Calculated properties

Compound & Case & Functional & Remark & Result \\
\hline
C54 TiSi2(001) with one adsorbed F atom per cell & 157 Å² surface cell, with a the shortest axis and c the longest & r2SCAN + Boltzmann transport & this method missed its lab check on pure metals; the bare face reconstructs in this cell & diffusivity of surface scattering, 1 - p (0 if perfectly specular) 0.466; surface-scattering contribution to the resistivity–thickness product per surface, thick-film limit, averaged over current directions 7.65 μΩ cm nm; excess resistivity × film thickness per surface, thick-film limit, for current flow along [100] 7.61 μΩ cm nm; excess resistivity × film thickness per surface, thick-film limit, for current flow along [010] 7.70 μΩ cm nm; diffuse scattering cross section per defect 31.9 Å²; defect-induced increase in the resistivity-thickness product, scaled to a defect density of 1 nm⁻² 5.25 μΩ cm nm \\
H-covered bcc W(110) (7.9 H/nm², random deposition followed by annealing) & average of 2 samples, 114 Å² surface supercell & r2SCAN + Boltzmann transport & this method missed its lab check & diffusivity of surface scattering, 1 - p (0 if perfectly specular) 0.229; surface-scattering contribution to the resistivity–thickness product per surface, thick-film limit, averaged over current directions 3.33 μΩ cm nm; excess resistivity × film thickness per surface, thick-film limit, for current flow along [001] 3.32 μΩ cm nm; excess resistivity × film thickness per surface, thick-film limit, for current flow along [1-10] 3.33 μΩ cm nm \\